{"formula": "hcp Al", "sg": "P6_3/mmc, No. 194", "xc": "revTPSS", "D(E) averaged from about 0.2 eV below to about 0.2 eV above EF [states/eV per atom]": 0.408, "mean Fermi velocity ⟨vF⟩ [10⁵ m/s]": 14.90}
{"formula": "C3Ge2Pb5", "sg": "I-4m2, No. 119", "case": "under 3 GPa pressure", "xc": "DFT (LDA)", "D(E) averaged from about 0.2 eV below to about 0.2 eV above EF [states/eV per atom]": 0.299}
{"formula": "CoNiOsSi6", "sg": "P3m1, No. 156", "xc": "DFT-PBEsol", "D(E) averaged from about 0.2 eV below to about 0.2 eV above EF [states/eV per atom]": 0.356}
{"formula": "Al2B2N3Sb", "sg": "P3m1, No. 156", "case": "under 15 GPa pressure", "xc": "RPBE", "D(E) averaged from about 0.2 eV below to about 0.2 eV above EF [states/eV per atom]": 0.151}